DFT results

r2SCAN+rVV10 predicts that ZrO2(CO2) (C2) (no spin) has a calculated band gap of 4.48 eV.
r2SCAN+rVV10 gives MoCaO3 (No. 57) a calculated band gap of 0.00 eV.
HSE predicts that C14H6N6Se (P1) has a calculated band gap of 1.19 eV.
r²SCAN predicts that Lu2Co15Ru2 (Cm) has a calculated band gap of 0.00 eV.
GW (G0W0 from r2SCAN) predicts that IrLi3H6 (No. 162) (start: r²SCAN) has a calculated band gap of 5.94 eV.
r²SCAN predicts that Zr3ScN5 (No. 2) has a calculated band gap of 0.15 eV.
GGA-PBEsol gives PtLuRbTeO7 (No. 46) a calculated band gap of 1.00 eV.
HSE gives BeZnS2 (No. 160) a calculated band gap of 3.89 eV.
r²SCAN gives AlHfC (No. 147) a calculated band gap of 0.00 eV.
HSE gives Ba2CuSe3 (P21/c) a calculated band gap of 1.50 eV.
GW (G0W0 from HSE06) predicts that Na6Cd2O8 (No. 160) has a calculated band gap of 3.28 eV.
HSE gives SnPd2F12 (No. 148) a calculated band gap of 3.57 eV.